[PBE] Co6IrPd (space group Fm-3m): largest atom-resolved magnetic moment = 1.82 μB, magnetisation μ0M = 1.39 T, modulus of the electron spin polarization P(EF) = 69 %, ferromagnetic stabilization energy relative to the lowest competing magnetic order = 92 meV per magnetic atom
[r²SCAN] CsIrS2 (space group R-3m): ρ = 7.17 g/cm3, formation energy ΔEcp relative to the most competing phases = 6 meV per atom
[r²SCAN+U] Sr4Mn3O9 (space group P-6): ρ = 4.96 g/cm3, formation energy ΔEcp relative to the most competing phases = 78 meV per atom
[a learned potential, on a structure that the potential relaxed and DFT didn't] Lu7Cr5O18 (space group P2_1/c): V_MLIP (MLIP-relaxed geometry, not DFT-relaxed) = 10.95 Å3/atom, MLIP formation energy (MLIP-relaxed structure, no DFT relaxation) = -3.302 eV atom⁻¹, ML-potential decomposition energy (negative if stable, structure relaxed by the potential and not by DFT) = 37 meV per atom